ZnPtNbLi (space group F-43m) | DFT-PBEsol | atomic volume 14.2 A^3/atom
LiO8 (space group Cm), +1.5% shear strain between [010] and [100] | r²SCAN+D3(BJ) | mean density of states in a window of roughly ±0.2 eV centred on EF 0.282 states/eV per atom
Cd3BeTe4 (space group I-42m) | PET-OMAD-S (machine-learned potential) | minimum optical phonon frequency ω_min at the Γ point (imaginary modes negative) 42.73 cm⁻¹ | κl,avg (300 K) 4.529 W/m·K | κL perpendicular to c at 300 K 4.754 W/m·K | lattice thermal conductivity parallel to c (300 K) 4.077 W/m·K | direction-averaged lattice contribution to the thermal conductivity at 300 K with every element isotopically pure 4.620 W/m·K
Mn2Ge (space group P63/mmc), -1% biaxial strain in the (0001) plane | r²SCAN+SOC | magnetic moment 2.12 Bohr magnetons per atom
YZrAg4 (space group Cmmm) | PET-OMat-S (machine-learned potential) | atomic volume 20.4 A^3/atom
SnCdAg2Se4 (space group I-42m) | B1WC | atomic volume 27.1 A^3/atom
NbTi2Si3 (space group P-6m2) | MACE-MPA-0 (machine-learned potential) | formation enthalpy -0.41 eV per atom
LiAuS (space group Cmcm) | vdW-DF3-opt2 | average electron effective mass 0.38 m_0
K6O2Te (space group P-31m), on the lattice of K6O2Se | hybrid DFT (HSE06) (remark: without LO-TO splitting) | top zone-centre optical mode 320 cm⁻¹
MnNa3H6 (space group R-3), -3.6% biaxial strain in the (11-20) plane | hybrid DFT (HSE06) | minimum optical phonon frequency ω_min at the Γ point (imaginary modes negative) 81.41 cm⁻¹
CdSr2BaTe4 (space group Cmmm) | DFT-PBEsol | minimum optical phonon frequency ω_min at the Γ point (imaginary modes negative) 34.44 cm⁻¹
SnCa3F2 (space group Cmcm) | PBE0+SOC | theoretical direct band gap 2.035 eV
Ni3Ir2Co4 (space group C2/m) | vdW-DF2 | mean density of states in a window of roughly ±0.4 eV centred on EF 1.604 states/eV per atom | spin polarization ratio near the Fermi energy -30.92 % | maximum local spin moment 1.642 μB | ΔH_mix relative to Ir2Ni (P-3m1) and Co2Ni (P-3m1) 20.91 meV/atom
AlMg3Ca2 (space group R-3m) | DFT-PBEsol (remark: without LO-TO splitting) | top zone-centre optical mode 317 cm⁻¹
Ag5ZnHf6 (space group Cmm2) | DFT-PBEsol | Debye temperature from elastic wave velocities 257.8 K
CoGa5Ta2 (space group C222) | DFT-PBEsol (remark: doubtful: it relaxed to a cell whose proportions differ from the given one's by over 8%) | theoretical band gap 0.00 eV
CuNiIrBa (space group R3m) | HISS | atomic volume 20.7 A^3/atom
RuYSi (space group P-6m2) | PET-OMAD-S (machine-learned potential) | formation enthalpy -0.70 eV per atom
Al3Rh2Ta (space group P4/mmm) | hybrid DFT (HSE06) | theoretical band gap 0.00 eV
BaBi2O6 (space group P-31m) | DFT (r2SCAN) | κl,avg (300 K) 4.028 W/m·K | κL perpendicular to c at 300 K 4.706 W/m·K | lattice thermal conductivity parallel to c (300 K) 2.672 W/m·K | direction-averaged lattice contribution to the thermal conductivity at 300 K with every element isotopically pure 4.034 W/m·K
InSiCN (space group P3m1) | DFT-PBEsol | static dielectric constant 11.5
scheelite-type ScVO4 (space group I41/a), -1.5% biaxial strain in the (001) plane | r²SCAN+rVV10 | strain energy per atom 5.587 meV/atom | average in-plane stress (tensile positive) -5.883 GPa
NaRbSb2S4 (space group C2) | MS2 | average electron effective mass 0.50 m_0
AuAgBaF6 (space group C2), +6.75% shear strain between [001] and [010] | SevenNet-l3i5 (machine-learned potential) (remark: without LO-TO splitting) | top zone-centre optical mode 531 cm⁻¹